Within PBEsol, SrCa3Zn2 (P4mm) is found to have an electronic density of states near the Fermi level (within about 0.4 eV) of 0.826 states/eV per atom.
Within LDA, Cd$_{In}$ (site 1 of 3) in In$_{3}$GaP$_{2}$Sb$_{2}$ (Pm) (1 in 12) is found to have an electronic density of states near the Fermi level (within about 0.4 eV) of 0.146 states/eV per atom.
MgNi$_{2}$In (P4/mmm) was studied in r²SCAN, where its electronic density of states near the Fermi level (within about 0.4 eV) equals 0.539 states/eV per atom.
Ta$_{2}$NbW$_{2}$Mo (I4mm) was studied in r²SCAN, where its electronic density of states near the Fermi level (within about 0.4 eV) equals 0.738 states/eV per atom and its mixing enthalpy with respect to P4/mmm Ta$_{3}$W$_{2}$Mo and P4/mmm Nb$_{3}$W$_{2}$Mo equals -0.418 meV/atom.
Within r2SCAN+rVV10, neutral antisite W on the Mo sublattice (W_Mo) in orthorhombic Mo₂TiWS₈ (Imm2) (24-atom cell) is found to have an electronic density of states near the Fermi level (within about 0.4 eV) of 0.252 states/eV per atom.
Cu$_{10}$Sn$_{5}$Te$_{13}$I$_{2}$ (P1) (far pair) was studied in PBEsol (remark: doubtful: the average over energy may be far from the value at the Fermi level itself, and can even change the other way), where its electronic density of states near the Fermi level (within about 0.4 eV) equals 0.346 states/eV per atom.
Ru$_{2}$RhAl$_{3}$ (P4/mmm) was studied in AM05, where its electronic density of states near the Fermi level (within about 0.4 eV) equals 0.577 states/eV per atom.
HfTa$_{2}$Nb$_{2}$C$_{5}$ (C2/m) was studied in optPBE-vdW, where its electronic density of states near the Fermi level (within about 0.4 eV) equals 0.322 states/eV per atom.
La$_{Sc}$ in ScNiZn$_{4}$ (Pmma) (1 in 4) was studied in WC, where its electronic density of states near the Fermi level (within about 0.4 eV) equals 0.511 states/eV per atom.
Within OFR2, Sn$_{5}$Ge$_{4}$Si (Cm) is found to have an electronic density of states near the Fermi level (within about 0.4 eV) of 0.075 states/eV per atom.
Within PBEsol, CaRhO3 (Cmcm) is found to have an electronic density of states near the Fermi level (within about 0.4 eV) of 0.479 states/eV per atom, a spin polarization near E$_{F}$ of -20.44 % and a maximum atom-resolved spin moment of 0.545 μ_B.
Within r²SCAN, Sb$_{Mo}$ in Na$_{2}$CrMoO$_{4}$ (P2/m) (1 in 4) (remark: doubtful: two programs disagree under PBEsol) is found to have an electronic density of states near the Fermi level (within about 0.4 eV) of 0.010 states/eV per atom and a cell spin magnetic moment of 15 μ_B.
Within PBEsol, a neutral B interstitial in NbRh2Cu (P4/mmm) (32-atom cell) is found to have an electronic density of states near the Fermi level (within about 0.4 eV) of 0.622 states/eV per atom.
Within HSE06, Au$_{Pd}$ in CaMgPd$_{2}$Ga$_{2}$ (P$\bar{3}$m1) (1 in 12) is found to have an electronic density of states near the Fermi level (within about 0.4 eV) of 0.349 states/eV per atom.
La$_{Ca}$[0] in Ca$_{2}$LaSe$_{3}$ (P$\bar{3}$m1) (24-atom cell) was studied in PBEsol, where its electronic density of states near the Fermi level (within about 0.4 eV) equals 0.310 states/eV per atom.
V$_{Ge}$[0] in La$_{3}$Pt$_{3}$Ge (P$\bar{1}$) (28-atom cell) was studied in r2SCAN+rVV10, where its electronic density of states near the Fermi level (within about 0.4 eV) equals 0.685 states/eV per atom.
Zr$_{6}$InAl (P4/mmm) was studied in r²SCAN, where its electronic density of states near the Fermi level (within about 0.4 eV) equals 0.861 states/eV per atom.
Within r²SCAN, Y$_{In}$ in D019 Ni$_{3}$In (1 in 6) is found to have an electronic density of states near the Fermi level (within about 0.4 eV) of 0.844 states/eV per atom, a cell spin magnetic moment of 3.887 μ_B and a maximum atom-resolved spin moment of 0.272 μ_B.
Mn substituting for Ti in Ti2Rh (I4/mmm) (1 in 18) was studied in PBEsol, where its electronic density of states near the Fermi level (within about 0.4 eV) equals 0.700 states/eV per atom, its spin polarization near E$_{F}$ equals 11.54 % and its maximum atom-resolved spin moment equals 2.524 μ_B.
IrPt$_{2}$Ni$_{3}$Al$_{6}$ (P4mm) was studied in PBEsol (remark: doubtful: a reported test of magnetic order or of stability may not show what is said of it), where its electronic density of states near the Fermi level (within about 0.4 eV) equals 0.392 states/eV per atom.
Within LDA, IrNi$_{5}$CuAu (Immm) (remark: doubtful) is found to have an electronic density of states near the Fermi level (within about 0.4 eV) of 1.679 states/eV per atom.
Hf$_{Rh}$[0] in HfZr$_{2}$Rh$_{2}$NiAl$_{3}$ (Cm) (27-atom cell) was studied in r²SCAN, where its electronic density of states near the Fermi level (within about 0.4 eV) equals 0.520 states/eV per atom.
Y$_{3}$Sb$_{2}$Se (P$\bar{3}$m1) was studied in r²SCAN, where its electronic density of states near the Fermi level (within about 0.4 eV) equals 0.295 states/eV per atom.
Within HISS, InGaAl2Sb4 (P-42m) is found to have an electronic density of states near the Fermi level (within about 0.4 eV) of 0.328 states/eV per atom.